DFT results

| formula | symmetry | case | method | electron band mass [m_0] | measured |
|---|---|---|---|---|---|
| C16H4F6P2S2 | P-1 | - | r2SCAN+D3(BJ) | 3.22 | - |
| indium oxide | Cmc21 | -1.5% biaxial strain in the (001) plane | r2SCAN+rVV10 | 0.29 | unstrained In2O3 (Ia-3): electron mass 0.3 m_e (crystalline) |
| tungsten diselenide | P-6m2 | at 2 GPa | DFT (LDA) | 0.48 | - |
| C8H5ClN4 | P-1 | -0.5% biaxial strain in the (001) plane | DFT-r2SCAN | 1.88 | - |